Calculated properties

[PBEsol] cadmium manganese telluride CdMnTe₂ (P3m1) (remark: not the ground state): cell volume per atom = 33.1 A^3/atom